Calculated properties

CsLi2Sb (#59), temperature: 300, carriers: electrons, doping: 19 / phonons at Γ and the response to a field (r2SCAN+rVV10) / total (electronic + ionic) dielectric constant passed to AMSET 10.2 / effective polar optical phonon energy ħω_po 13 meV